First-principles data

According to r2SCAN, Pd5AuBi4 (Immm) (at 8 GPa) has a mean atomic volume of 20.0 Å³/atom.

According to HSE06, Mg4CdBeS6 (P2/m) has a mean atomic volume of 17.5 Å³/atom.

According to PBEsol, USb2 (Pa-3) has a lowest optical phonon frequency at Γ (imaginary shown as negative) of -27.02 cm-1.

At the vdW-DF2 level, Si3N (Cmmm) (at 1.5 GPa) shows a mean atomic volume of 27.8 Å³/atom.

According to revTPSS, Y2IrCo (P4/mmm) has a mean atomic volume of 19.1 Å³/atom.

According to r2SCAN+rVV10, K2N2F (C2/m) has a mean atomic volume of 17.8 Å³/atom.

According to WC, Ag3CuIn4Te8 (P-4) (remark: doubtful: the gap is so narrow that the bands may be crossed or inverted) has a computed VBM–CBM gap of 0.09 eV.

According to HSE06, ZrTaV4 (I2_12_12_1) (remark: doubtful: it includes the strain energy of another functional's geometry) has a formation energy of -0.01 eV/atom.

At the optPBE-vdW level, ZrRuFePb (F-43m) shows a bulk modulus B of 163 GPa.

At the PET-OMat-S (machine-learned potential) level, PtAuIn3 (P2/m) shows a formation energy of -0.30 eV/atom.

According to MACE-MPA-0 (machine-learned potential), Ni5Si2 (C2/c) has a lowest optical phonon frequency at Γ (imaginary shown as negative) of 54.13 cm-1.

According to SCAN+rVV10, In3Ga2Sb5 (P4/mmm) has a computed VBM–CBM gap of 0.00 eV.

At the rigid-ion Morse (force field) level, Sr2SiO4 (I4/mmm) shows a mean atomic volume of 12.5 Å³/atom.

At the PBEsol level, BaCdMnO4 (Fmm2) (remark: doubtful: it relaxed to a cell whose proportions differ from the given one's by over 8%) shows a formation energy of -1.83 eV/atom.

According to PBEsol, KReF6 (Fm-3m) has a net magnetic moment μ of 0.25 Bohr magnetons per atom.

At the MACE-MPA-0 (machine-learned potential) level, CrCo3 (Pm-3m) shows a formation energy of 0.04 eV/atom.